Calculated properties

Formula, Case, Functional, Result
gaseous YH(OMe)2, name: hydridodimethoxoyttrium, ωB97X-D3(BJ), ZPE correction 2.359 eV
gaseous Si(iPr)Cl2⁺, "singlet, cation of: dichloro(isopropyl)silicon", ωB97X-D3(BJ), ZPE correction 2.682 eV
gaseous InBr3(SMe2)⁻, "doublet, anion of: tribromo(dimethyl sulfide)indium", ωB97X-D3(BJ), ZPE correction 2.175 eV
gaseous Zr(NMe2)4, name: tetrakis(dimethylamido)zirconium (TDMAZ), ωB97X-D3(BJ), ZPE correction 8.886 eV
gaseous Sb(SiH3)3⁺, "doublet, cation of: tris(silyl)antimony", ωB97X-D3(BJ), ZPE correction 2.063 eV
gaseous TiBr2⁺, "doublet, cation of: titanium dibromide", ωB97X-D3(BJ), ZPE correction 0.055 eV
gaseous MgEt2⁺, "doublet, cation of: diethylmagnesium", ωB97X-D3(BJ), ZPE correction 3.419 eV
gaseous WCl6, name: tungsten hexachloride, ωB97X-D3(BJ), ZPE correction 0.226 eV; min. harmonic vib. freq. 79 cm⁻¹; largest harmonic wavenumber 438 cm⁻¹
gaseous As(OEt)2⁻, "singlet, anion of: diethoxoarsenic", ωB97X-D3(BJ), ZPE correction 3.816 eV
gaseous GeH2(py)⁺, "doublet, cation of: dihydrido(pyridine)germanium", ωB97X-D3(BJ), ZPE correction 2.917 eV
gaseous GaH3(PMe3), name: trihydrido(trimethylphosphine)gallium, ωB97X-D3(BJ), ZPE correction 3.685 eV
gaseous Ru(CO)4(OH2), name: aquatetracarbonylruthenium, ωB97X-D3(BJ), ZPE correction 1.586 eV